First-principles data

SevenNet-0 (machine-learned potential) gives CdZn2BiSb [P3m1] (1 + 1 superlattice) a highest zone-centre vibration of the computed cell of 144.9 cm⁻¹.
PET-OMat-S (machine-learned potential) predicts that LiNaTaNbSe6 [Cm] (1 + 1 superlattice) has a highest zone-centre vibration of the computed cell of 333.8 cm⁻¹.
PET-MAD-S 1.6 (machine-learned potential) gives intermetallic LaYOs4 [F-43m] (1 + 1 superlattice) a highest zone-centre vibration of the computed cell of 166.9 cm⁻¹.
PET-OMat-S (machine-learned potential) gives CsRb3Pt2Bi2Sb2 [Amm2] (1 + 1 superlattice) a highest zone-centre vibration of the computed cell of 205.2 cm⁻¹.
PET-MAD-S 1.6 (machine-learned potential) gives GeScBiS2Te2 [Imm2] (1 + 1 superlattice) a highest zone-centre vibration of the computed cell of 317.0 cm⁻¹.
MACE-MPA-0 (machine-learned potential) gives Zn2InGaP2O2 [Pm] (1 + 1 superlattice) a highest zone-centre vibration of the computed cell of 388.3 cm⁻¹.